| Compound | Symmetry | Case | Theory | Calculated band gap [eV] |
|---|---|---|---|---|
| CuNi4AlP | P4/mmm | on the lattice of PdNi4AlP | HISS | 0.00 |
| K2PtS2 | Immm | - | DFT (PBEsol) | 1.15 |